crystal  symmetry  theory  theoretical smallest direct gap [eV]
La₂GaAlO₆  No. 148  PBE+D3(BJ)  4.445